DFT results

When a neutral F interstitial (F_i) in MnS6Te2 (C2/m) (supercell of 27 atoms) is calculated with HSE06, the calculated largest gap near E_F is 0.538 eV, the calculated energy gap between occupied and unoccupied states is 0.538 eV, the total spin moment per cell is 10 Bohr magnetons and the highest spin moment of any atom is 3.876 Bohr magnetons.
When I substituting for Se (next to 2 Ac, 3 Rb and 1 Y) in Rb2AcYSe4 (P2/m) (1 in 16) is calculated with HSE06, the calculated largest gap near E_F is 2.937 eV and the calculated energy gap between occupied and unoccupied states is 0.000 eV.
When a neutral vacancy on the Pb sublattice (V_Pb) in PbSe (lead selenide) (P-3m1) (supercell of 36 atoms) is calculated with HSE06, the calculated largest gap near E_F is 0.450 eV and the calculated energy gap between occupied and unoccupied states is 0.000 eV. In the lab, undoped PbSe (halite, Fm-3m) shows a band gap of 0.27 eV.
When Ge2S2Te (Cc) is calculated with PBEsol, the calculated largest gap near E_F is 0.976 eV and the calculated energy gap between occupied and unoccupied states is 0.976 eV.
We ran r2SCAN on As-site Sb (Sb_As) in CdAs2 (cadmium diarsenide) (I4122) (1 of 16 replaced) and found that its calculated largest gap near E_F is 0.563 eV and its calculated energy gap between occupied and unoccupied states is 0.563 eV. When undoped CdAs2 (I4122) is measured, the band gap is 1.0 eV (approximate value, crystalline).
We ran DD-RSH-CAM on In3N7Sc2Y2 (R3m) and found that its calculated largest gap near E_F is 2.363 eV and its calculated energy gap between occupied and unoccupied states is 2.363 eV.
We ran PBEsol+D3(BJ) on Be2CsI5 (C2) and found that its calculated largest gap near E_F is 4.142 eV and its calculated energy gap between occupied and unoccupied states is 4.142 eV.
When a neutral vacancy on the O sublattice (V_O) (site 1 of 6) in ZnO (zinc oxide) (P3m1) (supercell of 36 atoms) is calculated with r²SCAN0, the calculated largest gap near E_F is 3.089 eV and the calculated energy gap between occupied and unoccupied states is 3.089 eV. Experimentally, undoped ZnO (P63mc) has a band gap of 3.2 eV (300 K).
When B-site Al (Al_B) (site 3 of 4) in As3B4Ga2Sb3 (P3m1) (1 of 12 replaced) is calculated with HSEsol, the calculated largest gap near E_F is 0.723 eV and the calculated energy gap between occupied and unoccupied states is 0.723 eV.
We ran TASK on a neutral Cd antisite on the Mg site (Cd_Mg) (site 2 of 2) in CdHgMgS3 (Cm) (supercell of 24 atoms) and found that its calculated largest gap near E_F is 2.134 eV and its calculated energy gap between occupied and unoccupied states is 2.134 eV.
When AsIn6N5 (P31m) is calculated with HSE06, the calculated largest gap near E_F is 0.443 eV and the calculated energy gap between occupied and unoccupied states is 0.443 eV.
When C7Si5Ti2 (R3m) is calculated with PBE0, the calculated largest gap near E_F is 2.574 eV and the calculated energy gap between occupied and unoccupied states is 2.574 eV.
We ran r²SCAN+D3(BJ) on Cl-site Se (Se_Cl) (site 2 of 4) in AgCl (silver chloride) (R3m) (1 of 16 replaced) (remark: doubtful: the moment doesn't fit the electron count, so bands are partly filled on this k-mesh) and found that its calculated largest gap near E_F is 1.208 eV and its calculated energy gap between occupied and unoccupied states is 0.000 eV. Measurements on undoped AgCl (Fm-3m) find a band gap of 3.2 eV (indirect).
We ran PBEsol on a neutral Be-on-Si antisite in orthorhombic BeSiN2 (Pna21) (32-atom cell) (remark: doubtful: the moment doesn't fit the electron count, so bands are partly filled on this k-mesh) and found that its calculated largest gap near E_F is 4.783 eV and its calculated energy gap between occupied and unoccupied states is 0.000 eV.
When Cu-site In (In_Cu) in CuBC4N4 (copper(I) tetracyanoborate) (P-43m) (1 of 4 replaced) is calculated with TASK, the calculated largest gap near E_F is 2.628 eV and the calculated energy gap between occupied and unoccupied states is 0.000 eV.
We ran HISS on a neutral Pt-on-Se antisite (site 1 of 2) in a sheet of Pt2SSe3 (24-atom cell) and found that its calculated largest gap near E_F is 2.266 eV and its calculated energy gap between occupied and unoccupied states is 2.266 eV.